Calculations on a Ga atom (with a share of the trapped electrons; neighbours O at 1.89, 1.91 and 1.95 Å; nearest metal Ga at 2.57 Å; 1.49 Å from the defect) at an O vacancy (charge 0; the missing O was bonded to 1 In and 2 Ga; nearest metals Ga at 1.5 Å, Ga at 1.7 Å, In at 2.4 Å, In at 3.2 Å and Ga at 3.6 Å) in amorphous InGaZnO4 generated with a cooling rate of 3 K/ps with r2SCAN (remark: such values missed their lab check; a learned potential made the glass; the sign means little, as η is near 1) yield a quadrupole coupling C_Q of ⁷¹Ga of -16.4 MHz and a field-gradient asymmetry η of 0.95.